compound & space group & functional & result & experiment \\
\hline
Mn3CoSi4 & R3 & OFR2 & mass density 6.33 g/cm³; DOS at the Fermi level 0.15 per eV per atom & - \\
MnTa2O6 & P42/mnm & r2SCAN+U & mass density 8.00 g/cm³; energy relative to competing phases 10 meV/atom & MnTa2O6 (manganotantalite, Pbcn): density 8.003 g/cm³ (given as specific gravity) \\
lithium scandium sulfide LiSc3S4 & Cmmm & r2SCAN & mass density 3.18 g/cm³; energy relative to competing phases -2 meV/atom; DOS at the Fermi level 0.36 per eV per atom & - \\
tantalum boride Ta5B6 & Cmmm & r2SCAN & mass density 13.77 g/cm³; energy relative to competing phases -1 meV/atom; atomization energy per atom 7.80 eV atom⁻¹; DOS at the Fermi level 0.23 per eV per atom & - \\
LaAg10Zn2 intermetallic & Fmmm & r2SCAN & mass density 9.31 g/cm³; energy relative to competing phases 16 meV/atom; atomization energy per atom 2.84 eV atom⁻¹; DOS at the Fermi level 0.36 per eV per atom & - \\
barium strontium oxide Ba3Sr4O7 & Immm & r2SCAN & mass density 5.46 g/cm³; energy relative to competing phases 36 meV/atom; atomization energy per atom 5.22 eV atom⁻¹ & - \\
Mn4Ir7Ge6 & Im-3m & r2SCAN & mass density 12.80 g/cm³; energy relative to competing phases 43 meV/atom; atomization energy per atom 5.42 eV atom⁻¹; DOS at the Fermi level 0.32 per eV per atom & - \\
Tb2Rh2Ge & C2/c & r2SCAN & mass density 10.00 g/cm³; energy relative to competing phases 40 meV/atom; DOS at the Fermi level 0.61 per eV per atom & - \\